Computed values

Q: What does HSE give for substitutional C on the N site neighboring substitutional C on the N site in boron nitride (F-43m, no. 216) (charge +1, spin 1/2, about C2v symmetry, nucleus: B with 3 N at 1.56 to 1.57 Å and 1 C at 1.57 Å, 1.57 Å from the atom with the most spin, mean of 4 alike) (remark: in a test radical the isotropic part was over 25% off the all-electron value)?
A: The principal ¹¹B hyperfine value (smallest in size) is -5.42 MHz, the principal ¹¹B hyperfine value (middle in size) is -7.95 MHz, the principal ¹¹B hyperfine value (largest in size) is -9.72 MHz and the core-polarization part of the isotropic ¹¹B hyperfine coupling is -0.34 MHz.